Computed values

Crystal, Case, Method, Remark, Ead (negative values indicate attraction to the surface) [eV]
HexSH adsorbed on α-cristobalite SiO2(101) with 4.9 single silanols per nm², "molecular adsorption, coverage 0.61 nm⁻²", rev-vdW-DF2//r²SCAN+rVV10, the same calculation in r2SCAN+rVV10 missed its lab check, -0.75
aniline adsorbed on bare α-Al2O3(0001), "molecular adsorption, coverage 0.73 nm⁻²", RPBE-D3//r²SCAN+rVV10, -, -1.97